Simulation summary

| Crystal | Space group | System | Functional | Remark | Ir-rich equilibrium activation enthalpy of diffusion via V_Ir, with its most stable site as the zero of energy [eV] | Activation energy for Ir-vacancy-mediated diffusion at equilibrium under O-rich conditions, referenced to the most stable site [eV] |
|---|---|---|---|---|---|---|
| tetragonal iridium oxide (IrO2) | P42/mnm, No. 136 | Au solute, Δμ_i ≤ 0 and vacancy E_f ≥ 0 as the only bounds on the rich limits, no limits from other compounds | optB86b-vdW on r2SCAN geometries | the same calculation in r2SCAN missed its lab check; this route is in doubt | 7.24 | 4.40 |